Simulation summary

When a neutral Se vacancy (site 4 of 4) in KCr5Se8 [C2/m] (28-atom cell, from the pure elements) is calculated with PBEsol (remark: doubtful: it relaxed to a cell whose proportions differ from the given one's by over 8%), the formation enthalpy is 2.57 eV.
We ran optB88-vdW on neutral Mg on the Ge site (MgGe) in Ru2MgGe2 [#127] (vs. pure elements, 30 atoms/cell) (remark: doubtful: it includes the strain energy of another functional's geometry) and found that its formation enthalpy is -0.30 eV.
When a neutral Ag-site vacancy (VAg) (12-fold site) in Ag16Ca6N [#229] (vs. pure elements, 46 atoms/cell) is calculated with HSE06 (remark: doubtful: it includes the strain energy of another functional's geometry), the formation enthalpy is 0.84 eV.
When a neutral Al-site vacancy (VAl) (5-fold site) in Al3Au8La3 [#2] (vs. pure elements, 28 atoms/cell) is calculated with vdW-DF2 (remark: doubtful: it includes the strain energy of another functional's geometry), the formation enthalpy is 0.78 eV.
We ran r2SCAN on a neutral Sr-site vacancy (VSr) (site 1 of 4) in Mg2Sr3 [#123] (40-atom cell, Mg-rich growth conditions) (remark: doubtful) and found that its formation enthalpy is 1.52 eV.
We ran optB86b-vdW on a neutral Se-on-Pb antisite (site 5 of 5) in Mg2Pb5S5Se2 [Cm] (42-atom cell, from the pure elements) (remark: doubtful: it includes the strain energy of another functional's geometry) and found that its formation enthalpy is 2.37 eV.
We ran PET-OMat-S+D3(BJ) (machine-learned potential) on a neutral Ga-on-P antisite (site 1 of 6) in In5GaP6 [P3m1] (36-atom cell, from the pure elements) and found that its formation enthalpy is 2.10 eV.
We ran PBEsol on a neutral C vacancy (site 1 of 2) in Zr6C3N2 [C2/m] (33-atom cell, from the pure elements) and found that its formation enthalpy is 2.61 eV.